Simulation summary

With ωB97M-V//ωB97X-D3(BJ), we obtain for gaseous Re(O)Me (name: methyloxorhenium) (remark: the singlet is spin-contaminated, so the true gap is probably about twice this) an electronic energy difference (singlet minus triplet) of 0.30 eV. Calculations on gaseous NbF2Cl2⁻ (triplet, anion of: dichlorodifluoroniobium) with r2SCAN-D4//ωB97X-D3(BJ) (remark: the singlet is spin-contaminated, so the true gap may differ much; a ground state's spin is unsure) yield an electronic energy difference (singlet minus triplet) of -0.01 eV. Calculations on gaseous RhF2⁻ (triplet, anion of: rhodium difluoride) with PBE0-D3(BJ)//ωB97X-D3(BJ) (remark: the singlet is spin-contaminated, so the true gap is probably about twice this) yield an electronic energy difference (singlet minus triplet) of 0.45 eV. Calculations on gaseous NHBr⁻ (triplet, in loosely held pieces, anion of: bromohydridonitrogen) with r2SCAN-D4//ωB97X-D3(BJ) yield an electronic energy difference (singlet minus triplet) of 0.24 eV. Calculations on gaseous CuI2⁺ (triplet, cation of: copper diiodide) with r2SCAN-D4//ωB97X-D3(BJ) (remark: the singlet is spin-contaminated, so the true gap is probably about twice this; a ground state's spin is unsure) yield an electronic energy difference (singlet minus triplet) of 0.14 eV. With B2GP-PLYP-D3(BJ)//ωB97X-D3(BJ), we obtain for gaseous MoCpMe(CO) (name: carbonyl(cyclopentadienyl)(methyl)molybdenum) (remark: a ground state's spin is unsure) an electronic energy difference (singlet minus triplet) of -0.05 eV and an E_el(quintet) − E_el(triplet) of 0.43 eV. Calculations on gaseous AlMe(acac)⁻ (triplet, anion of: (acetylacetonato)(methyl)aluminium) with PBE0-D3(BJ)//ωB97X-D3(BJ) (remark: the singlet is spin-contaminated, so the true gap is probably about twice this; a ground state's spin is unsure) yield an electronic energy difference (singlet minus triplet) of 0.03 eV. With r2SCAN-D4//ωB97X-D3(BJ), we obtain for gaseous MoCl2(NCMe) (name: (acetonitrile)dichloromolybdenum) (remark: the singlet is spin-contaminated, so the true gap is probably about twice this) an electronic energy difference (singlet minus triplet) of 0.25 eV. With ωB97M-V//ωB97X-D3(BJ), we obtain for gaseous Si(NH2)⁻ (triplet, anion of: amidosilicon) (remark: the singlet is spin-contaminated, so the true gap may differ much; a ground state's spin is unsure; the ion is at best metastable) an electronic energy difference (singlet minus triplet) of 0.03 eV. With PBE0-D3(BJ)//ωB97X-D3(BJ), we obtain for gaseous Ru(O)H2 (name: dihydridooxoruthenium) (remark: the singlet is spin-contaminated, so the true gap is probably about twice this) an electronic energy difference (singlet minus triplet) of 0.28 eV. Calculations on gaseous WFCl2⁺ (triplet, cation of: dichlorofluorotungsten) with ωB97M-V//ωB97X-D3(BJ) (remark: the singlet is spin-contaminated, so the true gap may differ much; a ground state's spin is unsure) yield an electronic energy difference (singlet minus triplet) of 0.02 eV. With ωB97M-V//ωB97X-D3(BJ), we obtain for gaseous Ta(NEtMe)2⁺ (triplet, rearranged, cation of: bis(ethylmethylamido)tantalum) (remark: the singlet is spin-contaminated, so the true gap may differ much; a ground state's spin is unsure) an electronic energy difference (singlet minus triplet) of 0.00 eV. With r2SCAN-D4//ωB97X-D3(BJ), we obtain for gaseous PtOF⁺ (triplet, cation of: fluorooxoplatinum) (remark: the singlet is spin-contaminated, so the true gap is probably about twice this) an electronic energy difference (singlet minus triplet) of 0.09 eV. With PBE0-D3(BJ)//ωB97X-D3(BJ), we obtain for gaseous MoO(NMe2)⁻ (triplet, anion of: (dimethylamido)oxomolybdenum) (remark: the singlet is spin-contaminated, so the true gap is probably about twice this) an electronic energy difference (singlet minus triplet) of 0.27 eV. Calculations on gaseous In(PH3)⁻ (triplet, anion of: (phosphine)indium) with PBE0-D3(BJ)//ωB97X-D3(BJ) (remark: the singlet is spin-contaminated, so the true gap is probably about twice this) yield an electronic energy difference (singlet minus triplet) of 0.14 eV. Calculations on gaseous Mo(NtBu)H2 (name: (tert-butylimido)dihydridomolybdenum) with PBE0-D3(BJ)//ωB97X-D3(BJ) (remark: the singlet is spin-contaminated, so the true gap is probably about twice this) yield an electronic energy difference (singlet minus triplet) of 0.37 eV. With r2SCAN-D4//ωB97X-D3(BJ), we obtain for gaseous GaS⁺ (triplet, cation of: gallium monosulfide) (remark: the singlet is spin-contaminated, so the true gap is probably about twice this) an electronic energy difference (singlet minus triplet) of 0.19 eV. With PBE0-D3(BJ)//ωB97X-D3(BJ), we obtain for gaseous NiH2 (name: nickel dihydride) (remark: a ground state's spin is unsure) an electronic energy difference (singlet minus triplet) of 0.24 eV. With r2SCAN-D4//ωB97X-D3(BJ), we obtain for gaseous Mo(O)Me⁻ (triplet, anion of: methyloxomolybdenum) (remark: the singlet is spin-contaminated, so the true gap is probably about twice this; a ground state's spin is unsure) an electronic energy difference (singlet minus triplet) of 0.12 eV. Calculations on gaseous MoCl3Br (name: bromotrichloromolybdenum) with B2GP-PLYP-D3(BJ)//ωB97X-D3(BJ) (remark: the singlet is spin-contaminated, so the true gap is probably about twice this) yield an electronic energy difference (singlet minus triplet) of 0.35 eV. Calculations on gaseous ReF6⁻ (triplet, anion of: rhenium hexafluoride) with B2GP-PLYP-D3(BJ)//ωB97X-D3(BJ) (remark: the singlet is spin-contaminated, so the true gap is probably about twice this) yield an electronic energy difference (singlet minus triplet) of 0.40 eV. Calculations on gaseous Zn(NiPr2)⁺ (triplet, cation of: (diisopropylamido)zinc) with r2SCAN-D4//ωB97X-D3(BJ) (remark: the singlet is spin-contaminated, so the true gap may differ much; a ground state's spin is unsure; the ion is at best metastable) yield an electronic energy difference (singlet minus triplet) of 0.08 eV. With B2GP-PLYP-D3(BJ)//ωB97X-D3(BJ), we obtain for gaseous NbCl4⁻ (triplet, anion of: niobium tetrachloride) (remark: the singlet is spin-contaminated, so the true gap is probably about twice this) an electronic energy difference (singlet minus triplet) of 0.37 eV. With B2GP-PLYP-D3(BJ)//ωB97X-D3(BJ), we obtain for gaseous ReCl5 (name: rhenium pentachloride) (remark: the singlet is spin-contaminated, so the true gap is probably about twice this) an electronic energy difference (singlet minus triplet) of 0.29 eV. Calculations on gaseous ZrMe⁻ (triplet, anion of: methylzirconium) with PBE0-D3(BJ)//ωB97X-D3(BJ) (remark: the singlet is spin-contaminated, so the true gap is probably about twice this) yield an electronic energy difference (singlet minus triplet) of 0.26 eV. With PBE0-D3(BJ)//ωB97X-D3(BJ), we obtain for gaseous TeOF3⁺ (triplet, cation of: trifluorooxotellurium) (remark: a ground state's spin is unsure) an electronic energy difference (singlet minus triplet) of 0.05 eV. Calculations on gaseous IrF2Cl2⁻ (triplet, anion of: dichlorodifluoroiridium) with ωB97M-V//ωB97X-D3(BJ) (remark: the singlet is spin-contaminated, so the true gap is probably about twice this) yield an electronic energy difference (singlet minus triplet) of 0.36 eV. Calculations on gaseous MoHF3 (name: trifluorohydridomolybdenum) with B2GP-PLYP-D3(BJ)//ωB97X-D3(BJ) (remark: the singlet is spin-contaminated, so the true gap is probably about twice this) yield an electronic energy difference (singlet minus triplet) of 0.43 eV. Calculations on gaseous MoCp(OH)2⁻ (triplet, anion of: (cyclopentadienyl)dihydroxomolybdenum) with PBE0-D3(BJ)//ωB97X-D3(BJ) yield an electronic energy difference (singlet minus triplet) of 0.20 eV. Calculations on gaseous SnMe⁻ (triplet, anion of: methyltin) with B2GP-PLYP-D3(BJ)//ωB97X-D3(BJ) (remark: the singlet is spin-contaminated, so the true gap is probably about twice this) yield an electronic energy difference (singlet minus triplet) of 0.22 eV. Calculations on gaseous ReF5 (name: rhenium pentafluoride) with PBE0-D3(BJ)//ωB97X-D3(BJ) (remark: the singlet is spin-contaminated, so the true gap is probably about twice this) yield an electronic energy difference (singlet minus triplet) of 0.37 eV. With ωB97M-V//ωB97X-D3(BJ), we obtain for gaseous MnO2F (name: fluorodioxomanganese) (remark: the singlet is spin-contaminated, so the true gap is probably about twice this; a ground state's spin is unsure) an electronic energy difference (singlet minus triplet) of 0.29 eV.